Simulation summary

A surface Zn atom (bonded to 3 O; 1.5 Å below the adsorbate-free surface's top heavy atom) beside intact adsorbed Si2H6 on hydroxylated (0001) surface of wurtzite ZnO with 5.6 bridging OH groups per nm² (adsorbed at a surface density of 0.92 × 10¹⁴ per cm²) was studied in PBEsol ΔSCF on r²SCAN+rVV10 geometries (remark: its lab check passed, but had no case like this; the slab has an unscreened polarization field; the slab's own field lowers the top's lines by roughly 0.2 eV against the substrate's; at best metastable, as a reacted form is lower; a bond of the surface opens), where its ΔBE(Zn 2p3/2) vs. the substrate peak equals 0.44 eV.